At the DFT-r2SCAN level, the (01-18) surface of Th4Ge3Bi (R-3m) (remark: on (01−18), N next to Th, H to Ge and Th) shows a dissociation barrier of adsorbed NH₃ (r2SCAN) of 1.21 eV, a r2SCAN NH₃(g) dissociative chemisorption barrier of 0.10 eV, an E_ads(dissociated NH₃, adjacent fragments, r2SCAN) of -0.61 eV and a NH₃ dissociation TS energy (r2SCAN) of 0.1 eV.